According to rev-vdW-DF2, rhombohedral NbHS2 (No. 160) has a crystallographic density D_x of 4.37 g/cm3 and an energy relative to the most stable decomposition products of -20 meV per atom.